| Formula | Symmetry | Case | Functional | Remark | Result |
|---|---|---|---|---|---|
| the gas-phase reaction (CH3)3CNH2 → CH3C(CH2)CH3 + NH3 | - | - | PBE0-D3(BJ) | - | TS imaginary mode frequency (absolute value) 1029 1/cm; carbon-hydrogen distance in the activated complex (bond being broken) 1.738 Å; carbon-nitrogen distance in the activated complex (bond being broken) 1.617 Å; N···H distance in the TS geometry (bond making) 1.121 Å |
| hexagonal GaN (P63mc) in which Ge substitutes for 1.39% of the Ga (dopant concentration 6.1×10²⁰ cm⁻³) | - | periodically repeated neutral dopants, lattice constants fixed at the undoped r2SCAN values, no SOC | r2SCAN meta-GGA | not checked against measurements | valence-band shift ΔEv relative to the undoped crystal, aligned at the host cores -0.031 eV; spectral weight retained by the valence band edge 99 %; Ge-projected weight of the valence-band edge 0.1 %; host-core-aligned shift of the conduction band minimum (CBM) with doping -0.063 eV; retained spectral weight at the conduction band minimum (CBM) 99 %; Ge contribution to the conduction band minimum 1.2 % |
| [Ru(HO2)(OH)(H2O)4]⁺ in aqueous solution | - | octahedral, doublet, ligand bound by 1 O, protonated at O; ligand, in any protonation state: peroxide | B3LYP-D4/C-PCM with no outer waters | - | Ru–O(ligand) bond length 1.914 Å; ruthenium–hydroxide bond length 1.940 Å; distance from Ru to the nearest coordinated water oxygen 2.106 Å; longest Ru–O(aqua) distance 2.158 Å |
| cleavage reaction SiH2SiH2(a) → 2 SiH2(a) at the Ru/Si-terminated RuSi(110) surface (structure type CsCl) | - | - | harmonic transition-state theory on rev-vdW-DF2 | this method missed its lab check on barriers | log₁₀(k_−1/s⁻¹), reverse step, per site with θ = 1 for each reacting adsorbate, T = 300 °C 8.8 |
| Mg_Zn substitutional defect at the 180° DW on (11-20) in wz-ZnO | - | armchair inversion domain boundary, charge state 0, one defect per 116 Å² of wall area | r2SCAN+rVV10 | not checked against measurements | defect–domain-wall binding energy (positive = attractive) 0.014 eV; absolute difference in defect energy between the two domains 0.000 eV |
| HfCl4 on 1 ML H-capped 4H-SiC(0001) (one H atop each top Si) | - | non-dissociative adsorption, θ = 1.02 nm⁻² | r2SCAN+rVV10 | not checked against measurements | E_ads (negative for stable adsorption) -0.32 eV |
| the gas-phase ion-pair formation e⁻ + MnH(CO) → Mn(CO)⁺ + H⁻ + e⁻ | - | - | B2GP-PLYP-D3(BJ)//ωB97X-D3(BJ) | not checked against measurements; spin-contaminated | thermodynamic threshold energy at 0 K 8.20 eV |
| KCu4Se3 | P4/mmm | r2SCAN lattice parameters and atomic positions | r2SCAN with spin–orbit coupling + Boltzmann transport with a constant relaxation time | the same calculation in r2SCAN missed its lab check on Hall coefficients for a constant mean free path; so anisotropic that a polycrystal's value can lie far from the mean | weak-field ordinary Hall coefficient at 295 K with the magnetic field along the a axis 10.2 ×10⁻¹⁰ m³/C; weak-field ordinary Hall constant at 295 K for a c-axis field (positive if hole-like) 2.69 ×10⁻¹⁰ m³/C; directionally averaged low-field Hall coefficient R0 at T = 295 K 7.72 ×10⁻¹⁰ m³/C |
| near-interface Si dangling bond (back bonds: 2 Si, 1 O) in a Hf0.5Zr0.5O2/SiO2/Si(001) stack | - | depth 0.6 Å in the Si, upper (001) face against SiO2, interface 1 | HISS | one site in one model; one charge is only metastable; the same calculation in HSE06 failed its lab check | 0/-1 trap level above the silicon valence band edge 1.69 eV |
| first intermediate in the aqueous cleavage of the Si-N bond of Si(OSiH3)3-NHSiH3 (a cluster model of silicon oxynitride) by HF | - | 3 further explicit waters, etchant at 1 mol/L, associative path; at this point: adduct | ωB97M-V/SMD//B3LYP-D4 | - | Si-N Wiberg bond order (bond to the leaving group) 0.73; IAO-derived charge of the silicon center 1.84 e; IAO-derived partial atomic charge on the N being displaced -1.16 e; Wiberg bond index of the newly formed Si–F bond 0.43 |
| bare Ru(0001) | - | tetrakis(tert-butoxo)hafnium adsorbed on a full inhibitor layer of butanal (bound by butanal → C4H7O* + ½ H2; 3.8 per nm²), less one molecule per cell,, 1.57 nm² cell | r2SCAN+rVV10 | not checked against measurements; the inhibitors move aside, over an unknown barrier | E_ads of the molecule (negative = bound) -1.27 eV |
| yttrium aluminum garnet (Y3Al5O12) | - | As interstitial (As_i) | r2SCAN meta-GGA | this charge state isn't settled | d_min(As–O), q = +5 1.75 Å; d_min(As–O), q = +3 1.73 Å; d_min(As–O), q = +1 1.85 Å; d_min(As–O), q = -1 1.88 Å |
| pristine (111) facet of Cu | - | ordered monolayer of the phosphonic acid C4H11O3P (R-PO(OH)2 → RPO3H* + ½ H2, R = butyl), coverage 4.55 molecules nm⁻², 1 per surface cell | optB88-vdW on rev-vdW-DF2 geometries | this kind of calculation missed its lab check; such changes were mostly too negative; noisy by about 0.05 eV | change in work function after coating (Δφ) -1.12 eV |
| Si(100)-(2×1), with one H on each dimer atom | - | reaction Si-H* + SiH3Cl → Si-SiH3* + HCl, 1.18 nm² cell | HSE06-D3(BJ)//r2SCAN+rVV10 | not checked against measurements | reaction energy from the separated reactants to the adsorbed products 0.28 eV; reaction energy to the fully separated products, referenced to the separated reactants 0.44 eV; E_des of the gaseous product 0.16 eV |
| c-Si (Fd-3m) at a substitutional Sb doping level of 9.2×10²⁰ cm⁻³ (atomic fraction 1.85%) | - | periodically repeated neutral dopants, lattice constants fixed at the undoped r2SCAN values, no SOC | LAK on r2SCAN geometries | the same calculation in HSE06 missed its lab check | computed shift in band-gap energy when the undoped host is given as many electrons, balanced by a uniform positive background charge -0.005 eV; optical effective mass m*_opt of the dopant-free host with as many extra electrons and a uniform neutralizing background 0.379 m0; unscreened free-carrier plasma energy of the undoped crystal with as many electrons and a uniform neutralising background 1.83 eV |
| β-Si3N4(0001) with 6.0 NH2 and 6.0 NH per nm² | - | band of the C-H stretch of CH3 bonded to N (the highest in wavenumber of 3 such; 3 modes per cell) at the reacting site after the step N-H* + Hf(NMe2)4 → N-Hf(NMe2)3* + HNMe2, 1.5 nm² cell | r2SCAN+rVV10 | such values missed their lab check in r2SCAN+rVV10; the product may have lower forms | harmonic frequency ω of the band's lowest-frequency mode 3068 1/cm; highest harmonic normal-mode frequency within the band 3093 1/cm; harmonic IR band position for out-of-plane polarization 3082 1/cm; IR frequency in the harmonic approximation, with the E-field along the surface 3076 1/cm |
| amorphous In-Ga-Zn oxide (In:Ga:Zn = 5:1:3) | - | O atom (neighbours Ga at 1.83 Å (which has 5 O), In at 2.10 Å (5 O), In at 2.16 Å (4 O); 3.34 Å from the defect) at an O vacancy (charge 0; the missing O was bonded to 3 In and 1 Zn; nearest metals In at 1.7 Å, In at 1.8 Å, In at 2.7 Å, Zn at 2.7 Å and In at 3.6 Å) | r2SCAN ΔSCF | not checked against measurements; a learned potential made the glass | O 1s chemical shift in binding energy, referenced to the average of all O sites in the defect-free film -0.28 eV |
| InP:S (F-43m, N_S = 3.1×10²⁰ cm⁻³, 1.56% of P sites) | - | periodic dopant array, charge state q = 0, cell fixed to the undoped r2SCAN+rVV10 lattice, no SOC | LAK on r2SCAN geometries | the same calculation in HSE06 missed its lab check; the sampled k-points may miss some valleys | m*e,opt 0.276 m0; unscreened plasma frequency 1.24 eV |
| gallium zinc oxide (amorphous, 1 Ga per 1 Zn) | - | O atom (bonded to 1 Ga and 2 Zn; 3.77 Å from the defect) at an O vacancy (charge 0; the missing O was bonded to 1 Ga and 3 Zn; nearest metals Ga at 1.6 Å, Zn at 1.8 Å, Zn at 2.5 Å, Zn at 2.7 Å and Ga at 3.6 Å) | LAK on r2SCAN geometries | such values missed their lab check; a learned potential made the glass | nuclear quadrupole coupling constant C_Q of ¹⁷O 4.77 MHz |
| indium zinc oxide (amorphous, 1 In per 3 Zn) | - | O atom (bonded to 1 In and 3 Zn; 2.72 Å from the defect) at interstitial H (charge -1; as a hydroxyl; nearest metals Zn at 2.4 Å, Zn at 2.5 Å, Zn at 2.6 Å, Zn at 2.6 Å and Zn at 2.7 Å) | r2SCAN meta-GGA | such values missed their lab check; a learned potential made the glass; it may ionize in a larger cell; metals trap two of the electrons, and in HSE06 such forms are almost never as stable as charge +1 | nuclear quadrupole coupling constant C_Q of ¹⁷O -2.54 MHz; quadrupolar asymmetry parameter ηQ 0.21 |
| bare W(110) | - | ordered monolayer of the alkyne C20H38 (R-C≡CH → RCC* + ½ H2, R = octadecyl), 4.72 molecules per nm², 1 per cell | optB88-vdW on rev-vdW-DF2 geometries | not checked against measurements | energy change per molecule on reaction of the gas with the uncoated surface (negative if energy is released) -5.57 eV |
| the reaction 7 CoSi(s) + Co(acac)3(g) → 4 Co2Si(s) + 3 SiO2(s) + 39/4 C(s) + 21/4 CH4(g) | - | acac: acetylacetonate | rev-vdW-DF2 | this method missed its lab check, putting depositions too far uphill | electronic contribution to the reaction energy -14.93 eV; Gibbs free energy change at 200 °C for gaseous reactants and products each at 1 bar -17.24 eV; Gibbs free energy change at 300 °C for gaseous reactants and products each at 1 bar -17.64 eV; Gibbs free energy change at 400 °C for gaseous reactants and products each at 1 bar -18.03 eV |
| a-InGaZnO (In:Ga:Zn = 10:1:1) | - | In atom (neighbours O at 2.19, 2.20, 2.24, 2.24 and 2.24 Å; H at 1.85 Å; nearest metal In at 3.28 Å; 1.85 Å from the defect) at interstitial H (charge -1; as H on metal; nearest metals In at 1.9 Å, In at 2.3 Å, In at 2.9 Å, Ga at 3.1 Å and Ga at 3.4 Å) | r2SCAN meta-GGA | such values missed their lab check, which had only other elements; a learned potential made the glass; usually not the lowest form at this charge | ¹¹⁵In quadrupolar coupling constant C_Q 233 MHz; quadrupolar asymmetry parameter ηQ 0.79 |
| polar o-Hf0.5Zr0.5O2 with 6.25% of the cations replaced by Gd and 1.56% of the O sites left vacant as compensation | - | on a (111) polar-phase template at +3% epitaxial strain, in its own energetically favored orientation, one Hf15Zr15Gd2O63 quasirandom configuration | r2SCAN+rVV10 | - | average AIM (Bader) charge of Gd 2.21 e; average AIM (Bader) charge of Hf 2.73 e; average AIM (Bader) charge of Zr 2.69 e; average AIM (Bader) charge of O -1.36 e |
| CH3C(C)OH* → CH3C(C)O* + H* on Rh(111) | - | - | harmonic transition-state theory on RPBE//rev-vdW-DF2 | - | log₁₀ of the forward rate constant kf (s⁻¹) at 200 °C 9.7; log₁₀ of the forward rate constant kf (s⁻¹) at 300 °C 10.4; log₁₀ of the forward rate constant kf (s⁻¹) at 400 °C 10.9; log₁₀(k_−1/s⁻¹), reverse step, per site with θ = 1 for each reacting adsorbate, T = 300 °C 11.6 |
| gas-phase reaction Bi(OMe)3 + NH3 → Bi(NH2)(OMe)2 + MeOH | - | - | transition-state theory on ωB97M-V//PBE0-D3(BJ) | not checked against measurements; the barrier from the reactants' complex may be much higher | log10 of the pseudo-first-order rate constant in s⁻¹ at 100 Pa of co-reactant and 200 °C -1.7; log10 of the pseudo-first-order rate constant in s⁻¹ at 100 Pa of co-reactant and 300 °C -1.0; log10 of the pseudo-first-order rate constant in s⁻¹ at 100 Pa of co-reactant and 400 °C -0.5 |
| amorphous InGaZnO4 of low density (4.75 g/cm³) | - | O atom (bonded to 2 In and 1 Zn; 4.00 Å from the defect) at interstitial H (charge -1; as a hydroxyl; nearest metals Zn at 2.5 Å, In at 2.7 Å, In at 2.7 Å, Ga at 2.9 Å and Ga at 3.6 Å) | r2SCAN meta-GGA | such values missed their lab check; a learned potential made the glass; it may ionize in a larger cell; metals trap two of the electrons, and in HSE06 such forms are almost never as stable as charge +1 | nuclear quadrupole coupling constant C_Q of ¹⁷O 4.19 MHz; quadrupolar asymmetry parameter ηQ 0.78 |
| hydroxylated monoclinic HfO2(-111) with 2.3 terminal and 2.3 bridging OH/nm² | - | reaction O-Hf(C5H5)(NMe2)2* + O3 → O-Hf(C5H5)(NMe2)(NMeCH2-OOOH)* (oxidant's insertion; following O-H* + HfCp(NMe2)3 → O-Hf(C5H5)(NMe2)2* + HNMe2; the grafted Hf is bonded to two O of the surface), surface cell area 1.31 nm² | rev-vdW-DF2//r2SCAN+rVV10 | not checked against measurements; a barrierless path may exist; a higher saddle may lie on the way; its electronic state is in doubt; one determinant describes ozone poorly | relative energy of the transition state (zero = separated reactants) -0.07 eV; reverse barrier 1.83 eV |
| reaction TiI4* + SiI3* → TiI3* + SiI4* on Si-terminated TiSi(210) (axes b < c < a) | - | - | optB88-vdW//rev-vdW-DF2 | the same calculation in rev-vdW-DF2 missed its lab check; an adsorbate has partly split; close to its periodic image, so may depend on the cell's size; a lower path, on which other bonds change too, may exist; a much lower path may exist | activation barrier from reactants adsorbed at infinite separation 2.40 eV |
| gas-phase reaction HfCl4 + H2S → HfCl3(SH) + HCl | - | - | ωB97M-V//PBE0-D3(BJ) | not checked against measurements | reaction enthalpy ΔHr at T = 298 K 66.8 kJ mol⁻¹; reaction Gibbs energy, ΔrG, at T = 298 K and p = 1 bar 61 kJ mol⁻¹; reaction Gibbs energy, ΔrG, at T = 500 K and p = 1 bar 58 kJ mol⁻¹; reaction Gibbs energy, ΔrG, at T = 700 K and p = 1 bar 54 kJ mol⁻¹ |
| carbon-doped oxide (SiCOH) with two CH3 for every three Si (amorphous Si27C18O45H54 model) | - | one He atom, guest at the saddle point, in the migration bottleneck of one glass model, centred 1.88 Å from the nearest atom before gas insertion, tightest contact He to H 2.03 Å | r2SCAN+rVV10 | the glass is a bond-switching model | QTAIM charge of He -0.02 e; maximum host-atom displacement 0.26 Å; deformation energy of the glass 0.03 eV |
| second intermediate in the aqueous cleavage of the Ge-Si bond of GeHF2-SiH3 (a cluster model of SiGe) by F⁻ | - | 3 further explicit waters, etchant at 1 mol/L, associative path; at this point: adduct | B3LYP-D4/C-PCM | - | Ge–Si_LG distance (LG: leaving group) 2.417 Å; interatomic distance between Ge and O in the new bond 2.322 Å; angle between the newly bound group and the leaving group at the reaction center 86 ° |